DFT results

Formula & Symmetry & Method & Valence spin splitting [meV] & Valence spin splitting coefficient α [eV Å] & Conduction spin splitting [meV] & Conduction spin splitting coefficient α [eV Å] \\
\hline
Ba$_{2}$Bi$_{2}$O$_{7}$ & Imma & r2SCAN+SOC & 0.00 & 0.00 & 0.00 & 0.00 \\
Cs$_{3}$K$_{2}$AgCl$_{6}$ & C2/m & r2SCAN+SOC & 0.00 & 0.00 & 0.00 & 0.00 \\
C$_{12}$H$_{10}$Br$_{2}$O$_{3}$ & P-1 & r2SCAN+SOC & 0.00 & 0.00 & 0.00 & 0.00 \\
LiVCl$_{2}$F$_{4}$ & I4/mmm & r2SCAN+SOC & 0.00 & 0.00 & 0.00 & 0.00 \\